Calculations on AlN₂Y [P3m1] (ε_biax = +2% in the (0001) plane, all other strains zero) with GW (G0W0@PBEsol) yield a calculated E_gap of 2.63 eV.

With HSE06@PBE, we obtain for rock-salt strontium monoselenide [Fm-3m] a calculated E_gap of 3.08 eV. Measurements on it find a band gap of 3.81 eV (NaCl structure, 2 K, indirect, X-Gamma).

Calculations on diamond-cubic germanium with MS2 yield a calculated E_gap of 0.47 eV.

With GW (G0W0@PBE), we obtain for trilithium arsenide [Fm-3m] a calculated E_gap of 1.91 eV.

Calculations on LiPGeO4 [I-4] with HSE06@PBE yield a calculated E_gap of 4.15 eV.

Calculations on hcp elemental cadmium (under biaxial strain of -0.75% in the (10-10) plane) with GGA-PBEsol yield a calculated E_gap of 0.00 eV. In the lab, unstrained Cd (P63/mmc) shows a band gap of 0 eV (a metal, no gap).

With HSE06@PBE, we obtain for CdCl2-type cadmium dibromide (uniaxial strain ∥ [11-20]: +4.5%) a calculated E_gap of 3.67 eV. In the lab, unstrained CdBr2 (R-3m) shows a band gap of 4.47 eV.

Calculations on layered lithium cobaltate [R-3m] with GGA-PBE yield a calculated E_gap of 1.13 eV.

With mBJ, we obtain for fluorite cerium(IV) oxide (under biaxial strain of +2.25% in the (001) plane) a calculated E_gap of 1.87 eV. As measured, unstrained CeO2 (cubic, Fm-3m) has a band gap of 3.2 eV.

With GGA-PBE, we obtain for InAl2As3 [Imm2] (on the lattice of GaAl2As3) a calculated E_gap of 1.29 eV.

With optB88-vdW, we obtain for Al₃InSb₄ [P-43m] a calculated E_gap of 0.79 eV.

With PBE+SOC, we obtain for CNb₂Sn [P6₃/mmc] (lattice parameters set to Nb₂CAs values) a calculated E_gap of 0.00 eV. In the lab, unstrained CNb2Sn (P63/mmc) shows a band gap of 0 eV (a metal, no gap).

With GW (G0W0@PBEsol), we obtain for rock-salt strontium monoxide [Fm-3m] a calculated E_gap of 5.03 eV. Experiment gives it a band gap of 6.0 eV.

With PBE0, we obtain for AlAsBN [R3m] (under biaxial strain of +0.8% in the (10-10) plane) a calculated E_gap of 1.63 eV.

Calculations on CaZn2P2 [P-3m1] (at 20 GPa) with GGA-PBE yield a calculated E_gap of 0.60 eV.

With HSE, we obtain for AlAs₄B₃ [P-43m] a calculated E_gap of 1.56 eV.